Computed values

According to Stillinger-Weber (force field), CdZn4S3Te2 [R3m, no. 160] (remark: without LO-TO splitting) has a highest optical phonon frequency at Γ of 438 cm⁻¹.
According to PET-OMAD-S (machine-learned potential), Pb3CdSTe3 [Amm2, no. 38] (remark: without LO-TO splitting) has a highest optical phonon frequency at Γ of 198 cm⁻¹.
According to r2SCAN+D3(BJ), TiPtSSe3 [P3m1, no. 156] has a V/N of 21.3 Å³ per atom.
According to PBEsol, BaSrNCl [R3m, no. 160] has an enthalpy of formation of -1.48 eV atom⁻¹.
According to PBEsol, YScO4 [Cm] (+2% biaxial strain in the (010) plane) has a V/N of 11.7 Å³ per atom.
At the r²SCAN level, V2B3 [Cmcm, no. 63] (+3% uniaxial strain along [100], other dimensions held) shows a softest optical mode frequency at q = 0 (negative if unstable) of 178.3 cm⁻¹.
Experimentally, Ag0.25Zn0.75 (alloy, P63/mmc) has an electron–phonon coupling constant of 0.312. According to PBEsol, AgZn3 [I4/mmm] has an e-ph resistivity at 300 K (I ∥ ab) of 6.442 μΩ cm, a ρ_ph(300 K) along c of 8.710 μΩ cm, an electron-phonon mass enhancement parameter λ of 0.392 and an electron mean free path at 300 K of 14.42 nm.
At the HSE06 level, PbSb2O6 [C2/m, no. 12] (remark: without LO-TO splitting) shows a highest optical phonon frequency at Γ of 779 cm⁻¹.
According to PBEsol, BeZn3S3Se [R3m, no. 160] (remark: without LO-TO splitting) has a highest optical phonon frequency at Γ of 586 cm⁻¹.
At the RS-DDH level, LiGaSTe [Cc, no. 9] shows a computed bandgap energy of 3.28 eV.
According to PBEsol, ordered ZnS0.5Te0.5 [P3m1, no. 156] (-2.4% biaxial strain in the (11-20) plane) (remark: without LO-TO splitting) has a highest optical phonon frequency at Γ of 339 cm⁻¹.
According to PBEsol, KRbMg3GeP4 [P2, no. 3] has an incompressibility of 26 GPa.
At the HISS level, Mo2WB6 [R-3m, no. 166] shows a computed bandgap energy of 0.00 eV.
At the MEAM (force field) level, Cr2Co [Fd-3m, no. 227] (-0.5% biaxial strain in the (111) plane) shows a strain energy of 1.435 meV/atom and a mean biaxial stress (tension positive) of -3.620 GPa.
According to DSH, OsO4 [I-42m, no. 121] (at 6 GPa) has a computed bandgap energy of 5.76 eV.
According to r2SCAN+D3(BJ)-ATM+SOC, AgZnSH [R-3m, no. 166] has a computed bandgap energy of 1.94 eV.